crystal; system; method; outward dipole moment of the cell with the products adsorbed, relative to the unreacted surface [e Å]
Cl-Si(100) surface (2×1, 1 Cl on each dimer atom); etch step FNO(g) → F (held as an anion, near the surface but with no covalent bond to it) + NO (near the surface, with no covalent bond to it), with none of the surface's bonds parted, where the NO is held as a cation (the first reaction of FNO near the Si-Si back bond of (*Si)2(*SiCl)SiCl), 1.18 nm² cell; r²SCAN+rVV10; 0.45